Calculated properties

At the r2SCAN+D3(BJ) level, Br-site Se in Br1 Cl1 Th1 in P2$_{1}$/m (site fraction 1/8) shows a substitution energy of 0.60 eV.
According to LDA, a (001)-oriented surface of Cs3 F1 H2 in Immm (thickness t = 19.6 Å) has an electron affinity χ of 1.17 eV.
At the r2SCAN+rVV10 level, a neutral O vacancy defect (site 4 of 4) in Hf1 O6 Pb2 Ti1 in Cm (30 atoms per supercell, pure elements as reference) shows an energy of formation of 5.59 eV.
At the PBEsol level, a neutral Si vacancy defect (next to 5 Si, 3 Ti and 2 W) in Si8 Ti3 W1 in C222 (24 atoms per supercell, pure elements as reference) shows an energy of formation of 2.37 eV.
According to PBEsol, a neutral Cd vacancy defect in Cd1 Cs2 S2 in Ibam (50 atoms per supercell, pure elements as reference) has an energy of formation of 3.62 eV.
At the PBEsol level, a (11-20)-oriented surface of Ca1 Nb1 O3 in R3c (thickness t = 8.3 Å) shows a DOS within ~0.2 eV of E$_{F}$ of 0.398 states/eV per atom.
At the r2SCAN level, a (010)-oriented surface of C2 Hf4 N3 Ti1 in Immm (thickness t = 9.0 Å) shows a surface energy γ of 1.60 J/m2.
According to HSE06, Ag1 Ca1 Cu2 Ni2 in Imm2 has a DOS within ~0.4 eV of E$_{F}$ of 0.381 states/eV per atom, a Voigt–Reuss–Hill shear modulus of 45.19 GPa, a Young's modulus E in the Hill approximation of 117.7 GPa, a VRH Poisson's ratio of 0.302, a polycrystalline longitudinal sound velocity of 4.654 km/s and an aggregate shear-wave velocity V$_{S}$ of 2.477 km/s.